Task: estimate the r2SCAN+rVV10 result for antipolar orthorhombic (Pbca) HfO2 co-doped with 6.25 cat.% Al and 6.25 cat.% Nb (in-plane lattice fixed to the polar phase's (001) plane at 0% biaxial strain, most stable orientation of this phase, one Hf28Al2Nb2O64 special quasirandom structure) (remark: not checked against measurements).
Answer: pseudocubic short-axis length 4.979 angstrom, intermediate axis length of the pseudocubic unit cell 5.004 angstrom and longest pseudocubic lattice parameter 5.235 angstrom